Calculated properties

Crystal & Space group & Theory & Result \\
\hline
La2CuIn & P4/mmm & r2SCAN & average Bader charge of La 1.17 e; average Bader charge of Cu -1.22 e; average Bader charge of In -1.13 e \\
Sr2GdWO6 & C2/m & r2SCAN+U & average Bader charge of Sr 1.62 e; average Bader charge of Gd 2.11 e; average Bader charge of W 2.87 e; average Bader charge of O -1.37 e \\